Compound; System; Functional; Remark; Result
4H-SiC; C_i–N_i complex, 4H polytype, charge -1, C1 symmetry, local vibrational mode: the 2nd highest of 7, shared by the defect's N and C; DFT (r2SCAN); -; "fractional contribution of the defect's carbon atom to the kinetic energy of the mode 0.40; fractional contribution of the defect's nitrogen atom to the kinetic energy of the mode 0.25; kinetic energy fraction of the mode localized on a C neighbor at 1.45 Å from the defect N 0.15; fractional contribution to the mode kinetic energy from one C neighbor 1.51 Å from the defect's C 0.13; kinetic energy fraction of the mode localized on a Si neighbor at 1.71 Å from the defect N 0.03; kinetic energy fraction of the mode localized on a Si neighbor at 1.65 Å from the defect N 0.02"
amorphous InGaZnO4 generated with a cooling rate of 270 K/ps; "O atom (bonded to 1 In and 3 Zn; 3.12 Å from the defect) at interstitial H (charge -1; as H on metal; nearest metals Zn at 1.6 Å, In at 2.1 Å, Ga at 2.3 Å, Ga at 2.9 Å and Ga at 3.0 Å)"; HSE06 on r2SCAN geometries; "such values missed their lab check; a learned potential made the glass; usually not the lowest form at this charge"; C_Q (e²qQ/h) of ¹⁷O 2.55 MHz